First-principles data

formula  space group  case  method  D(E) averaged from about 0.2 eV below to about 0.2 eV above EF [states/eV per atom]  spin polarization near the Fermi level [%]  max. atomic spin moment ms [Bohr magnetons]
ruthenium titanium oxide RuTiO4  Cmmm, No. 65  -  optB88-vdW  0.594  -36.37  0.650
La2ScFeO6  P4/mmm  on the lattice of La2ScAlO6  DFT (PBEsol)  0.361  -76.06  2.132